Calculated properties

## Fr₂NiCl₆ (space group Fm3̄m, no. 225), neutral Cl monovacancy, supercell size: 36 atoms
DD-r2SCANH results
computed maximum gap around the Fermi energy: 2.855 eV
computed highest occupied to lowest unoccupied eigenvalue gap: 2.855 eV
total magnetization of the cell: 1 μB
maximum atom-resolved spin moment: 1.297 μB